At the r²SCAN level, TiAsSe (Immm) shows a theoretical band gap of 0.00 eV.